Crystal; Symmetry; Functional; Remark; Mixing energy relative to ZrNbSn and ZrNbGe in the I4/mmm structure [meV per atom]
SnNb2Zr2Ge; Cmcm, orthorhombic; rVV10; doubtful: it includes the strain energy of another functional's geometry; 31.38